DFT results

With PBEsol on HSE06 geometries, we obtain for F on N's site next to Mn on Ga's site in wurtzite GaN (P63mc) (charge -1, spin 5/2, about C1 symmetry, nucleus: Mn with 3 N at 2.04 to 2.09 Å and 1 F at 2.09 Å, part of the defect and with the most spin) (remark: transition-metal guests' couplings missed their lab check; the orbital term is left out, and may be large) an isotropic ⁵⁵Mn hyperfine coupling a of -65.9 MHz and an axial ⁵⁵Mn hyperfine coupling b (A∥ = a + 2b) of -2.62 MHz.